DFT results

Compound & Symmetry & Functional & Result \\
\hline
IrMgNd$_{4}$ & No. 216 & r²SCAN & nearest-neighbour Nd–Ir distance 2.91 Å; shortest Mg–Mg bond length 3.14 Å; nearest-neighbour Nd–Mg distance 3.44 Å \\
MoO$_{7}$P$_{2}$ & No. 5 & r²SCAN+U & Bader partial charge averaged over Mo sites 2.55 e; Bader partial charge averaged over P sites 3.90 e; Bader partial charge averaged over O sites -1.48 e \\
BaCrO4 & Cmcm & r²SCAN & average volume of barium atoms by Bader partitioning 24.9 Å³; average volume of chromium atoms by Bader partitioning 7.2 Å³; average volume of oxygen atoms by Bader partitioning 18.7 Å³ \\
Fe$_{4}$MnTa & No. 216 & r²SCAN & lightness (L*) 82; redness (a*) 0.00; CIELAB b* (+ yellow, − blue) 6; CIE 1976 a,b chroma 6 \\
TaMoGa & I4mm & r²SCAN & number of 4p electrons per gallium atom in filled states 2.3; centroid of the occupied Ga 4p PDOS (E$_{F}$ = 0) -3.23 eV \\
Mn$_{2}$Si & No. 189 & r²SCAN & real relative permittivity (n² − k²) at 633 nm -0.19; imaginary permittivity ε″ at 633 nm 21 \\
Br$_{8}$Co$_{2}$In & No. 12 & r²SCAN+U+rVV10 & electron density-of-states effective mass 5.8 m0; N$_{c}$ at 300 K 3.5e+20 cm^-3; ΔE to next CB (same spin) 2.24 eV; effective mass (holes) 1.7 m0; hole density-of-states effective mass 3.5 m0; 300 K effective density of valence-band states N$_{V}$ 1.6e+20 cm^-3 \\
Se$_{4}$VZr & No. 12 & r²SCAN+rVV10 & Bader partial charge averaged over Zr sites 1.97 e; Bader partial charge averaged over V sites 1.43 e; Bader partial charge averaged over Se sites -0.85 e \\
CaInAlS4 & Cmcm & r²SCAN + SOC & spin-orbit-induced spin splitting in the valence band 0.00 meV; linear-in-k valence-band spin-splitting parameter 0.00 eV Å; conduction-electron spin splitting 0.00 meV; conduction-band spin-splitting coefficient α 0.00 eV Å \\
Ca3AuGa3Ge2 & P-62m & r²SCAN & principal EFG component V$_{zz}$ at the Ca site -0.86 ×10²¹ V/m²; asymmetry parameter of the electric field gradient at Ca 0.56; modulus of the calcium nuclear quadrupole coupling e²Qq/h 0.846 MHz; highest-frequency Ca NQR line 0.175 MHz; principal EFG component V$_{zz}$ at the Ga site -4.60 ×10²¹ V/m²; asymmetry parameter of the electric field gradient at Ga 0.16 \\
N$_{2}$Se$_{3}$Tb$_{4}$ & No. 12 & r²SCAN & energy spacing of the two uppermost valence bands 0.55 eV \\
MoRuZr$_{2}$ & No. 123 & r²SCAN & modulus of the ruthenium nuclear quadrupole coupling e²Qq/h 37.5 MHz; highest-frequency Ru NQR line 11.3 MHz \\